ωB97M-V//ωB97X-D3(BJ) run on gas-phase electron-impact dissociative ionization WH2Cl + e⁻ → WH2⁺ (rearranged) + Cl + 2e⁻ (remark: not checked against measurements) finished: thermochemical threshold energy at 0 K = 12.82 eV
CCSD(T)//ωB97X-D3(BJ) run on the gas-phase dissociative ionization e⁻ + AlMe2(OEt) → AlMe(OEt)⁺ + CH3 + 2 e⁻ (remark: not checked against measurements) finished: thermochemical threshold energy at 0 K = 9.84 eV
PBE0-D3(BJ)//ωB97X-D3(BJ) run on gas-phase dissociative electron attachment e⁻ + GaMe2(dmp) → GaMe2 + dmp⁻, dmp: 3-dimethylaminopropyl (remark: not checked against measurements) finished: thermochemical threshold energy at 0 K = 3.79 eV
ωB97M-V//ωB97X-D3(BJ) run on formation of the SnCl2(NSi2H6)⁺/Cl⁻ ion pair in electron collisions with free SnCl3(NSi2H6) molecules (remark: not checked against measurements) finished: thermochemical threshold energy at 0 K = 7.97 eV
PBE0-D3(BJ)//ωB97X-D3(BJ) run on formation of the ZrF3⁺/H⁻ ion pair in electron collisions with free ZrHF3 molecules (remark: not checked against measurements) finished: thermochemical threshold energy at 0 K = 10.34 eV
CCSD(T)//ωB97X-D3(BJ) run on the gas-phase dissociative ionization e⁻ + TiF2(NH3) → TiF(NH3) + F⁺ + 2 e⁻ (remark: not checked against measurements; a ground state's spin is unsure) finished: thermochemical threshold energy at 0 K = 24.21 eV
r2SCAN-D4//ωB97X-D3(BJ) run on ionizing electron–Ir(OH)2 collision in the gas phase that yields the Ir(OH) cation, a neutral OH fragment and 2 free electrons (remark: not checked against measurements; a ground state's spin is unsure) finished: thermochemical threshold energy at 0 K = 12.85 eV
B2GP-PLYP-D3(BJ)//ωB97X-D3(BJ) run on gas-phase dissociative electron attachment e⁻ + Si(nPr) → Si + nPr⁻ (remark: not checked against measurements) finished: thermochemical threshold energy at 0 K = 2.91 eV
ωB97M-V//ωB97X-D3(BJ) run on electron-induced loss of a singly charged nitrogen cation from gas-phase HC3N leaving neutral CHCC and 2 free electrons, parent molecule: cyanoacetylene finished: thermochemical threshold energy at 0 K = 22.90 eV
CCSD(T)//ωB97X-D3(BJ) run on dissociative electron ionisation of an isolated AlCl2(NH2) molecule into AlCl(NH2)⁺, atomic chlorine and 2 outgoing electrons (remark: not checked against measurements) finished: thermochemical threshold energy at 0 K = 12.40 eV
B2GP-PLYP-D3(BJ)//ωB97X-D3(BJ) run on H-loss channel forming RuF3⁻ in DEA to gaseous RuHF3 (remark: not checked against measurements; a ground state's spin is unsure) finished: thermochemical threshold energy at 0 K = -0.79 eV
ωB97M-V//ωB97X-D3(BJ) run on gas-phase dissociative electron attachment e⁻ + SnMe(NMe2)3 → Sn(NMe2)3⁻ + CH3 (remark: not checked against measurements) finished: thermochemical threshold energy at 0 K = 0.42 eV
B2GP-PLYP-D3(BJ)//ωB97X-D3(BJ) run on gas-phase dissociative ionization e⁻ + HNMe2 → NMe2 + H⁺ + 2 e⁻, parent molecule: dimethylamine (remark: this method's mean absolute error is over its lab check's limit) finished: thermochemical threshold energy at 0 K = 17.44 eV
PBE0-D3(BJ)//ωB97X-D3(BJ) run on gas-phase dissociative ionization e⁻ + SiBr(OMe)2 → Si(OMe)2⁺ + Br + 2 e⁻ (remark: not checked against measurements) finished: thermochemical threshold energy at 0 K = 10.66 eV
ωB97M-V//ωB97X-D3(BJ) run on the gas-phase dissociative ionization e⁻ + AlCl3 → AlCl2 + Cl⁺ + 2 e⁻ (remark: not checked against measurements) finished: thermochemical threshold energy at 0 K = 18.00 eV
B2GP-PLYP-D3(BJ)//ωB97X-D3(BJ) run on formation of the WFCl3⁺/F⁻ ion pair in electron collisions with free WF2Cl3 molecules (remark: not checked against measurements) finished: thermochemical threshold energy at 0 K = 9.34 eV
r2SCAN-D4//ωB97X-D3(BJ) run on gas-phase dissociative electron attachment e⁻ + Te(vinyl) → Te + C2H3⁻ (remark: not checked against measurements) finished: thermochemical threshold energy at 0 K = 2.11 eV
ωB97M-V//ωB97X-D3(BJ) run on the gas-phase ion-pair formation e⁻ + SnMe(NH2)2 → Sn(NH2)2⁺ + CH3⁻ + e⁻ (remark: not checked against measurements) finished: thermochemical threshold energy at 0 K = 9.29 eV
B2GP-PLYP-D3(BJ)//ωB97X-D3(BJ) run on the gas-phase ion-pair formation e⁻ + SiMe3(OAc) → SiMe3⁺ + OAc⁻ + e⁻ (remark: not checked against measurements) finished: thermochemical threshold energy at 0 K = 8.24 eV
r2SCAN-D4//ωB97X-D3(BJ) run on the gas-phase dissociative electron attachment e⁻ + Nb(vinyl)Cl4 → Nb(vinyl)Cl3 + Cl⁻ (remark: not checked against measurements) finished: thermochemical threshold energy at 0 K = -0.25 eV
ωB97M-V//ωB97X-D3(BJ) run on the gas-phase dissociative ionization e⁻ + SiMe3F → SiMe3 + F⁺ + 2 e⁻ (remark: not checked against measurements) finished: thermochemical threshold energy at 0 K = 24.36 eV
CCSD(T)//ωB97X-D3(BJ) run on gas-phase dissociative electron attachment e⁻ + HfCp(OH) → Hf(OH) + Cp⁻ (remark: not checked against measurements) finished: thermochemical threshold energy at 0 K = 2.46 eV
r2SCAN-D4//ωB97X-D3(BJ) run on gas-phase dissociative ionization e⁻ + HfBr(NMe2)2 → HfBr(NMe2) + NMe2⁺ + 2 e⁻ (remark: not checked against measurements; the spin-orbit correction may lower a closed shell slightly too much; a ground state's spin is unsure; the ion is taken intact, though it has a lower isomer) finished: thermochemical threshold energy at 0 K = 12.58 eV
ωB97M-V//ωB97X-D3(BJ) run on dissociative electron ionisation of isolated Co(CO)(NO) (products: Co(NO), CO⁺, 2 e⁻) (remark: not checked against measurements; spin-contaminated; a ground state's spin is unsure; lacks the spin-orbit correction) finished: thermochemical threshold energy at 0 K = 15.85 eV